First-principles data

| Crystal | Space group | Method | Remark | Mixing energy relative to SnSb3 and SnAs3 in the Pmm2 structure [meV per atom] |
|---|---|---|---|---|
| Sn2Sb3As3 | Fmm2 | HSE06 | doubtful: the cell and its end members may not have kept one structure | -12.18 |